Calculated properties

r2SCAN on HSE06 geometries predicts that Y_{La}-V_{O} in hexagonal lanthanum sesquioxide (charge -1, spin 1/2, on the O site with 6 La at a mean 2.73 Å, about C1 symmetry, nucleus: La with 7 O at 2.31 to 2.77 Å, 3.96 Å from the atom with the most spin) (remark: this charge is never the stable one; the defect's images may have set the spin's place; the isotropic part lacks core polarization) has an isotropic hyperfine constant a_iso of ¹³⁹La of 12.9 MHz and a b(¹³⁹La) (A∥ = a_iso + 2b) of 0.23 MHz.